Simulation summary

Ti on Al's site next to Y on Al's site in wurtzite AlN in P63mc (charge 0, spin 1/2, about Cs symmetry, nucleus: Al with 4 N at 1.87 to 1.90 Å, 3.17 Å from the atom with the most spin, mean of 2 alike) was studied in PBEsol on HSE06 geometries (remark: the isotropic part lacks core polarization), where its isotropic ²⁷Al HFCC equals 17.1 MHz and its b(²⁷Al) = (A_∥ − A_iso)/2 equals 1.15 MHz.